[HSEsol] scandium oxide (Sc₂O₃) (#148): calculated VBM–CBM gap = 5.9 eV [experiment: Sc2O3 (Ia-3): band gap 5.7 eV]
[PBEsol+SOC] Hf₃VS₄Se₄ (#164): calculated VBM–CBM gap = 0.0 eV
[DFT-LDA] UAu₂ (#65), +3% equibiaxial strain in (001): calculated VBM–CBM gap = 0.0 eV
[r²SCANh] LaLuK₂F₈ (#123): calculated VBM–CBM gap = 8.1 eV
[MS1] C₄H₆N₄O₃Se₂ (#2), -2.4% equibiaxial strain in (100): calculated VBM–CBM gap = 3.5 eV
[HSE] TiTa₂Mo (#123): calculated VBM–CBM gap = 0.0 eV
[HSEsol] HfPd2In (P4/mmm): calculated VBM–CBM gap = 0.0 eV [experiment: HfPd2In (Heusler, Fm-3m): band gap 0 eV (a metal, no gap)]
[HSE] Cs₂CaSnO₄ (#1): calculated VBM–CBM gap = 3.6 eV
[HSEsol] Ag2O3 (Fdd2): calculated VBM–CBM gap = 1.7 eV
[B1WC] Ag₂SiS₂Se (#44): calculated VBM–CBM gap = 1.3 eV
[r²SCAN+D3(BJ)] Cu2Bi2ZrO4Se2 (I4/mmm): calculated VBM–CBM gap = 0.6 eV
[r²SCAN+rVV10] SnMoSSe3 (Pm): calculated VBM–CBM gap = 0.0 eV
[HSE] MgAlGaHfO6 (R3): calculated VBM–CBM gap = 6.5 eV
[vdW-DF-C09] Zr₃Sc₃Rh₄In₆ (#38): calculated VBM–CBM gap = 0.0 eV
[DFT-LDA] Pd₂NiSi₄ (#12), +1.6% [100] uniaxial strain, lateral dimensions fixed: calculated VBM–CBM gap = 0.0 eV
[DD-RSH-CAM] SrPtBr₆ (#166): calculated VBM–CBM gap = 2.4 eV
[r²SCAN+SOC] TiIrRhCd (#216): calculated VBM–CBM gap = 0.0 eV
[HSE] Sr2YSbO6 (P21/c), at 8 GPa: calculated VBM–CBM gap = 6.2 eV
[HSE] Sc₄AuAg₂Al (#166), in the unit cell of Sc₄AuAg₂In: calculated VBM–CBM gap = 0.0 eV
[HSE] HfFe₅ (#216): calculated VBM–CBM gap = 0.0 eV
[GW (G0W0 from HSE06)] NaPbLaBr₆ (#143): calculated VBM–CBM gap = 5.1 eV
[RS-DDH] C₇H₄Br₂S (#11): calculated VBM–CBM gap = 2.9 eV
[N12] Cd₆Zn₂Se₅Te₃ (#156), strained +1.5% in shear between [0001] and [11̄00] (remark: doubtful: the gap is so narrow that the bands may be crossed or inverted): calculated VBM–CBM gap = 0.0 eV
[MGGAC] yttrium niobate (YNbO₄) (#141): calculated VBM–CBM gap = 4.8 eV [experiment: YNbO4 (C2/c): band gap 4.1 eV]
[DFT-LDA] ordered Sn₀.₆Ge₀.₄ (#8), strained +3.6% in shear between [100] and [010]: calculated VBM–CBM gap = 0.0 eV
[M11-L] tantalum pentoxide (Ta₂O₅) (#12), strained +1.5% in shear between [001] and [010]: calculated VBM–CBM gap = 3.7 eV [experiment: unstrained Ta2O5 (phase not stated): band gap 4.0 eV (approximate)]
[B1WC] CsK₂MnSe₄ (#121), collinear up-up-down state: calculated VBM–CBM gap = 1.8 eV
[SCC-DFTB+LJ (tight binding)] C₁₅H₁₀O₂ (#2), under an applied pressure of 0.5 GPa: calculated VBM–CBM gap = 2.3 eV
[LC-ωPBE] COS (R3m): calculated VBM–CBM gap = 11.7 eV
[HSE] cubic GeTe (Fm-3m), at 4 GPa (remark: doubtful): calculated VBM–CBM gap = 0.3 eV [experiment: GeTe (R3m) at ambient pressure: optical gap 0.8 eV (crystalline, approximate absorption edge, probably Burstein-shifted above the true gap)]
[HSE03] Al₂GaP₂As (#107), +1.5% equibiaxial strain in (110): calculated VBM–CBM gap = 0.0 eV
[HSE] Zr₂SnS₄Te₂ (#8): calculated VBM–CBM gap = 0.0 eV